Computed values

Crystal; System; Functional; Remark; Core-level O 1s binding-energy shift (relative to its element's mean in the defect-free film) [eV]
amorphous InGaZnO4 (a-InGaZnO4); "O atom (neighbours Ga at 1.93 Å (which has 4 O), Zn at 1.96 Å (3 O), In at 2.13 Å (5 O), In at 2.48 Å (5 O); 2.03 Å from the defect) at an O vacancy (charge +2; the missing O was bonded to 2 In and 1 Zn; nearest metals In at 1.9 Å, In at 2.3 Å, Zn at 2.4 Å, Ga at 3.4 Å and Ga at 3.5 Å)"; r2SCAN ΔSCF; "not checked against measurements; a learned potential made the glass; includes a lasting rearrangement of the glass; without the cell's charged background, about 0.2 eV higher per unit of positive charge"; 0.75